Calculations on tetragonal Cr2O8PaTi [I-4m2] with r2SCAN+U yield a Ti 3d orbital occupancy per atom of 1.8, a DOS-weighted average of E − E_VBM over occupied Ti 3d states of -4.44 eV, an O 2p orbital occupancy per atom of 4.8 and a DOS-weighted average of E − E_VBM over occupied O 2p states of -3.93 eV.